Relaxed structures from a DFT study of Zn on Hf's site near the interface of amorphous HfO2 on amorphous In3GaZn2O8

They can include metastable forms and reference structures, such as a clean host or a free molecule. Learned potentials proposed many of the starting structures, and made any amorphous part.

A periodic cell (Ga20Hf79In60O320Zn41, charge -2), relaxed in HSE06:
520
Lattice="11 11 0 -11 11 0 0 0 26.6804" pbc="T T T"
O -3.089 11.952 -0.001
In 1.647 9.255 0.209
O 4.324 5.77 0.31
O 4.277 16.767 0.31
In 1.688 20.255 0.268
O 4.974 11.071 0.517
O -6.048 11.07 0.579
O -7.548 8.295 0.705
O 3.416 8.298 0.688
Ga 0.768 4.11 0.754
Ga 0.831 15.066 0.758
In -1.435 1.86 0.923
O -0.537 5.428 0.932
O -0.497 16.392 0.911
In -1.366 12.803 0.964
O 0.347 7.815 1.097
Zn -5.993 12.932 1.136
Zn 5.045 12.931 1.077
O 0.413 18.773 1.11
O -4.011 5.332 1.432
Zn -4.123 7.435 1.446
Zn 6.885 7.438 1.431
O -3.623 9.669 1.453
O 7.411 9.681 1.453
O -3.996 16.35 1.458
O -2.154 18.37 1.541
O -2.179 7.376 1.572
In -1.425 9.412 1.777
In -1.427 20.421 1.782
O 0.551 2.617 1.907
In 4.808 9.536 1.916
O 0.673 10.235 1.883
In 1.91 11.945 1.891
O 0.595 13.581 1.926
O 0.658 21.215 1.893
O 1.899 5.092 1.966
In -6.183 9.537 1.975
In -9.164 11.963 1.974
O 1.927 16.058 1.98
In 3.628 6.55 2.075
In 3.647 17.523 2.106
Zn -3.825 11.442 2.218
Zn 7.178 11.434 2.262
In -2.112 16.281 2.34
In -2.142 5.303 2.361
Ga 0.691 6.496 2.386
O 3.55 13.171 2.43
Ga 0.72 17.453 2.398
O -1.805 11.413 2.498
O 9.202 11.442 2.467
O -7.496 13.176 2.452
O -4.589 13.319 2.526
O 6.423 13.309 2.499
Zn -5.067 15.169 2.491
Zn 5.922 15.152 2.463
O 5.338 7.654 2.749
O -1.865 3.241 2.774
O -5.659 7.645 2.773
O -1.837 14.219 2.786
O -7.933 10.424 2.936
O 3.089 10.428 2.915
O 2.085 7.391 3.241
Zn 2.987 3.859 3.268
Zn 3.008 14.823 3.288
O 2.101 18.366 3.256
O 4.572 5.071 3.448
O -5.253 10.741 3.539
O 5.744 10.722 3.524
O 4.589 16.051 3.462
O -0.533 6.003 3.657
In 1.497 9.281 3.682
O -0.53 17 3.65
In 1.488 20.249 3.689
Zn 4.182 11.853 3.847
O -0.771 9.114 3.878
Zn -6.821 11.861 3.85
O -0.786 20.121 3.877
In -0.021 3.381 3.995
Zn -3.249 13.427 3.973
Zn 7.737 13.459 3.972
In -0.008 14.34 4.02
O -3.115 16.636 4.242
O 0.647 1.295 4.286
O -3.13 5.651 4.257
O 0.622 12.283 4.349
In -1.088 11.114 4.549
In 9.912 11.146 4.508
In -5.252 6.6 4.69
In 5.732 6.604 4.666
In -1.788 7.413 4.686
In -1.8 18.404 4.666
O 1.827 4.008 4.768
O 7.244 8.12 4.845
O 1.835 15.008 4.772
O -3.745 8.13 4.856
O 7.981 11.704 4.942
O -3.013 11.688 4.968
In -4.398 9.968 5.315
In 6.601 9.964 5.304
O -7.547 12.336 5.518
O 3.431 12.314 5.511
O -1.2 3.704 5.644
O 3.8 6.924 5.668
O -9.189 9.298 5.731
O 1.807 9.327 5.738
O -3.926 14.099 5.698
O 7.062 14.125 5.694
O -1.195 14.682 5.664
O 3.802 17.914 5.666
Ga -2.91 4.68 5.872
Ga -2.907 15.662 5.855
In 2.601 5.263 6.233
In -9.492 12.117 6.248
In 2.595 16.26 6.245
O -6.293 9.727 6.299
O 4.711 9.722 6.301
In 1.495 12.084 6.287
O -4.686 16.528 6.349
O -4.67 5.564 6.395
Ga -7.675 8.482 6.5
Ga 3.315 8.49 6.505
O 10.625 11.034 6.512
O -1.113 18.905 6.544
O -1.096 7.917 6.56
O -0.393 11.021 6.574
Ga -6.76 11.417 6.926
Ga 4.238 11.413 6.916
Zn -5.482 14.592 6.884
Zn 5.522 14.631 6.898
Zn 0.301 9.173 7.022
In -3.371 12.426 6.979
In 7.616 12.436 6.964
Zn 0.288 20.17 6.97
O -3.601 10.363 7.213
O 7.419 10.365 7.189
O -5.437 12.571 7.412
O 5.554 12.583 7.382
O 3.849 4.266 7.496
O -2.176 5.316 7.47
O 1.024 5.509 7.494
O 3.854 15.296 7.521
O -2.19 16.293 7.464
O 1.022 16.491 7.52
In -0.418 3.971 7.676
In -0.432 14.953 7.697
O 0.851 2.242 7.917
O -8.289 11.272 7.905
O 2.727 11.269 7.926
Ga -1.834 18.022 7.947
Ga -1.821 7.045 7.969
O 0.845 13.229 7.961
O -1.908 2.311 8.053
O -1.92 13.283 8.115
Zn -4.56 6.073 8.239
O 2.794 8.117 8.231
Zn -4.606 17.026 8.181
O 2.823 19.113 8.23
In -0.692 11.567 8.648
In 10.297 11.572 8.57
O -3.446 18.536 8.735
O -3.409 7.581 8.777
O -4.641 15.053 8.823
O 6.37 15.082 8.808
O 0.466 20.758 8.845
O 0.464 9.757 8.915
Zn 1.474 6.717 8.998
Zn 1.504 17.732 8.997
In 7.048 9.632 9.076
In -3.98 9.666 9.099
O -0.575 7.014 9.315
O -0.579 17.993 9.294
Zn -5.569 12.308 9.436
Zn 5.454 12.316 9.395
Zn -8.866 12.902 9.358
Zn 2.145 12.93 9.386
In -8.376 9.764 9.535
In 4.325 4.439 9.551
In 2.59 9.768 9.551
O -6.029 10.391 9.588
O 5.056 10.392 9.561
In 4.367 15.503 9.569
O 9.039 10.035 9.735
O 7.322 12.27 9.704
In -2.941 3.373 9.754
O -0.935 4.231 9.798
O 5.298 6.39 9.83
O -1.961 10.042 9.769
O -3.705 12.222 9.776
In -2.973 14.321 9.81
O -0.96 15.198 9.82
O -5.613 6.412 9.923
O -7.018 13.434 9.887
O 4.017 13.478 9.854
O 2.678 5.623 10.245
O 2.737 16.718 10.248
Ga -0.488 19.789 10.259
Ga -0.525 8.79 10.365
O -0.575 1.184 10.522
O -0.551 12.173 10.627
O 1.345 8.012 10.703
O -8.69 11.422 10.743
O 1.331 19.054 10.685
Ga -1.152 5.923 10.828
O 2.352 11.461 10.754
Ga -1.197 16.875 10.787
In -3.974 18.022 11.012
In -3.824 7.146 11.132
In 3.804 7.141 11.13
O 6.678 9.049 11.146
O -4.375 9.113 11.129
O 1.667 2.923 11.201
O -2.938 5.281 11.18
In -7.076 7.197 11.195
O -2.977 16.225 11.214
In -2.477 11.512 11.311
In 8.511 11.574 11.259
O 1.682 13.971 11.256
O -1.835 18.637 11.318
O -1.723 7.673 11.463
O 3.597 9.117 11.48
Ga 5.193 10.101 11.525
In -0.375 3.006 11.589
O -7.426 9.148 11.591
Ga -5.837 10.147 11.581
In -0.372 14.014 11.662
O -2.472 2.694 11.759
O -2.461 13.655 11.818
Zn -10.249 11.364 11.852
Zn 0.822 11.409 11.934
In -7.445 12.889 11.938
In 3.684 12.934 11.87
In 2.068 4.741 12.113
O -0.102 9.707 12.14
O -6.914 15.029 12.098
O 4.101 15.112 12.086
In 2.07 15.849 12.063
O -0.186 20.667 12.072
O -0.083 5.162 12.179
O -5.563 11.907 12.237
O 5.512 11.863 12.187
O -0.101 16.22 12.163
O 5.428 6.715 12.539
O -5.451 6.805 12.629
In 1.396 8.287 12.762
In 1.38 19.329 12.766
Zn -2.905 4.209 12.896
Zn -2.916 15.143 12.989
O 2.658 6.55 13.136
O -2.949 10.659 13.081
O 8.137 10.714 13.077
O 2.729 17.64 13.127
In -1.855 19.771 13.084
O -0.194 1.473 13.175
Ga 4.996 5.063 13.278
Ga 5.044 16.136 13.265
O -0.009 12.574 13.352
O 2.804 12.002 13.517
In -1.515 9.04 13.622
O 5.23 9.813 13.584
O -8.383 11.947 13.577
O -5.731 9.886 13.691
O 6.437 15.098 13.764
O -0.266 18.489 13.784
O -0.144 7.378 13.861
O -4.574 15.12 13.875
O 1.274 3.859 13.96
Zn 5.859 8.015 13.989
O 1.35 15.086 13.953
Zn -4.971 8.125 14.079
O -3.275 18.716 14.067
O -3.096 7.854 14.174
Hf 6.367 11.371 14.231
Hf -4.547 11.464 14.215
O -1.769 4.54 14.421
Hf 0.014 5.497 14.385
Zn -7.557 10.334 14.362
Zn 3.461 10.317 14.368
O -1.645 15.358 14.424
Hf -0.075 16.59 14.383
O 2.322 8.745 14.597
Hf 1.577 13.227 14.554
Hf 1.172 1.96 14.692
O -8.747 8.753 14.681
Zn 9.734 11.687 14.741
O 4.271 5.274 14.973
Zn -0.904 11.799 15.039
O 5.294 12.924 15.049
O 4.379 16.312 15.002
O -5.805 12.931 15.111
O -0.191 10 15.214
Hf 3.129 6.965 15.323
O -2.794 11.772 15.334
Hf 3.194 17.984 15.344
O -10.503 10.915 15.425
O 8.024 11.323 15.504
Zn -2.689 6.721 15.614
Zn -2.849 17.772 15.639
O -0.572 2.384 15.687
O -6.079 8.017 15.697
O 4.875 7.956 15.679
Hf 5.881 14.866 15.741
O 1.517 5.835 15.844
Hf -5.197 14.935 15.84
O 1.463 16.988 15.797
O 5.618 10.681 16.063
O 2.808 10.933 16.144
O 0.385 12.933 16.125
O 2.824 13.688 16.082
O -1.075 17.159 16.139
O -4.987 10.785 16.198
O -0.976 5.912 16.254
O -7.79 10.646 16.337
O -8.562 13.281 16.256
O -3.973 5.403 16.39
O 7.547 13.761 16.362
Zn -2.014 15.08 16.383
O -4.28 16.614 16.427
Hf -1.728 3.852 16.454
O -3.626 13.895 16.523
Hf 1.248 9.616 16.665
Hf -9.607 9.689 16.679
Hf -6.672 12.234 16.825
Hf 4.264 12.254 16.779
O -3.398 7.939 17.088
O 7.618 8.006 17.108
O 2.379 7.861 17.199
Hf 5.774 8.96 17.215
Hf -5.19 8.971 17.307
Hf -3.268 11.989 17.265
O 2.599 18.851 17.295
O -0.268 8.191 17.442
Hf 7.811 11.946 17.406
O -6.469 14.426 17.365
O 4.916 14.359 17.378
O -0.173 19.295 17.424
O -0.175 15.137 17.466
Hf 0.415 17.27 17.545
O 0.152 4.091 17.608
Hf 0.627 6.355 17.649
Hf 1.504 13.989 17.63
O 9.514 10.695 17.717
O -1.589 10.734 17.82
Hf 2.045 3.292 17.919
O -2.491 15.79 18.162
O -1.745 2.061 18.323
O -2.35 4.613 18.252
Hf -1.983 8.788 18.331
O 5.87 12.227 18.265
O -5.109 12.301 18.313
Hf -3.954 5.946 18.381
O -5.701 7.306 18.414
O 5.218 7.443 18.443
O 1.376 10.501 18.444
Hf -3.996 17.072 18.404
Hf -1.945 19.83 18.375
O 4.441 9.94 18.486
O 7.202 10.088 18.522
O -9.594 10.597 18.503
O 3.137 12.912 18.529
O -3.825 10.025 18.578
O -2.124 13.022 18.588
O 1.9 15.924 18.6
O 2.18 5.17 18.725
O -7.633 12.854 18.714
O -6.448 9.8 18.751
O 0.901 2.115 19.101
Hf -7.509 8.042 19.181
O 0.534 13.008 19.154
Hf -0.423 0.525 19.26
Hf -1.165 14.72 19.333
Hf 3.564 8.24 19.42
Hf 5.127 13.946 19.387
Hf -5.827 14.013 19.447
O -5.088 15.803 19.366
Hf -0.912 3.65 19.466
O -0.316 5.841 19.537
O -2.703 7.123 19.48
O 6.082 15.703 19.496
O -0.408 16.936 19.478
O -2.713 18.269 19.544
Hf -1.135 11.528 19.709
O 1.499 7.72 19.786
O 1.479 18.708 19.787
Hf 2.244 11.671 19.935
O -1.01 9.288 20.022
Hf 5.831 10.8 20.018
O -0.937 20.496 20.03
Hf -8.342 11.536 20.106
Hf -4.743 11.066 20.151
O 6.706 13.214 20.459
O -4.259 13.259 20.55
Hf 1.484 16.702 20.498
O 3.626 17.465 20.468
Hf 1.548 5.791 20.641
O 4.334 12.065 20.603
O -2.49 15.602 20.627
O 3.629 6.606 20.661
O -1.083 1.848 20.752
O -2.248 4.426 20.808
O -7.988 9.554 20.797
O 2.594 9.786 20.803
O -6.443 12.038 20.787
O 4.96 9.095 20.873
O -2.857 10.932 20.938
O 0.549 3.959 21.031
O -10.19 11.095 21.005
O 0.414 11.211 21.034
O -1.448 13.213 20.981
O 0.318 15.072 21.012
Hf -1.725 6.337 21.141
O -6.74 14.703 21.149
O 4.257 14.674 21.117
Hf -1.716 17.352 21.125
Hf 0.627 9.062 21.219
Hf 0.766 20.015 21.239
O 7.221 10.576 21.416
O -5.061 9.733 21.709
O -8.632 12.896 21.677
O 2.171 12.964 21.652
O 0.086 6.961 21.9
Hf 7.326 14.421 21.871
O 0.091 18.005 21.89
O -3.018 7.644 22.047
Hf -3.378 14.372 21.967
Hf 0.427 2.127 22.051
Hf 0.251 13.281 22.111
Hf 4.354 16.492 22.131
O -2.955 18.596 22.131
Hf 4.432 5.521 22.2
O -4.619 5.18 22.378
O -4.562 16.132 22.417
O 2.244 16.642 22.418
O 2.274 5.645 22.541
Hf -3.037 9.582 22.526
Hf 3.826 9.169 22.579
Hf 4.019 13.142 22.576
Hf -6.944 9.231 22.659
Hf 8.187 9.522 22.681
Hf -6.849 13.205 22.683
O -0.95 9.393 22.777
O -0.784 20.421 22.804
O 1.902 8.563 22.859
O 2.027 19.574 22.86
O -2.107 16.299 23.039
O -2.134 5.486 23.086
O -6.16 7.371 23.129
O 4.151 11.06 23.085
O -2.294 2.694 23.243
O -6.951 11.146 23.208
O -4.787 13.341 23.234
O 6.08 13.332 23.213
O 4.763 7.393 23.254
O -2.142 13.638 23.457
O 4.064 4.1 23.634
O 3.976 15.06 23.573
O 0.631 0.683 23.734
Hf -3.786 6.614 23.749
O 0.49 11.71 23.709
Hf 1.356 17.857 23.736
O 0.327 3.228 23.789
Hf 1.312 6.85 23.816
O 0.402 14.312 23.845
Hf -3.705 17.533 23.782
O -3.79 8.652 24.247
O -2.534 10.929 24.206
O 8.584 10.942 24.242
O 7.294 8.615 24.29
Hf -1.375 4.234 24.506
O 3.132 12.832 24.52
Hf -0.624 10.25 24.607
Hf 7.438 12.741 24.641
O -7.811 12.959 24.637
Hf -1.333 15.275 24.648
Hf -0.502 21.275 24.675
O -7.163 9.227 24.825
O 3.719 9.231 24.832
Hf -3.531 12.755 24.767
O -0.098 5.895 24.922
O 6.095 11.173 24.917
O -0.03 16.943 24.918
O -5.284 5.828 24.986
O 5.778 5.86 25.01
O -4.943 11.243 24.997
O 2.834 17.308 24.954
O 2.785 6.319 25.053
O 0.501 8.512 25.209
Hf 4.091 11.149 25.233
O 0.579 19.542 25.243
Hf 1.104 1.951 25.273
Hf -6.942 11.187 25.307
Hf 1.106 12.887 25.25
O -2.517 17.184 25.442
O -3.003 3.508 25.509
O -2.643 6.249 25.48
Hf 3.817 15.336 25.538
Hf 3.791 4.331 25.591
Hf -6.531 7.391 25.604
Hf 4.472 7.41 25.556
O -2.997 14.538 25.619
Hf -3.754 9.881 26.038
Hf 7.282 9.904 26.05
O -0.218 0.622 26.182
O -0.462 3.171 26.2
O -1.768 9.159 26.19
O -0.225 11.553 26.169
O -0.421 14.113 26.233
O -1.709 20.168 26.208
O 2.091 3.564 26.283
Zn -4.261 4.741 26.293
Hf -1.025 7.121 26.333
O 5.25 14.181 26.32
O 2.145 14.511 26.268
Hf -0.943 18.144 26.346
O -5.766 14.191 26.39
Zn -4.324 15.717 26.35
O -8.691 11.313 26.509
O 2.326 11.311 26.475
O -4.982 8.298 26.564
O 5.99 8.35 26.574
O 7.884 11.976 26.617
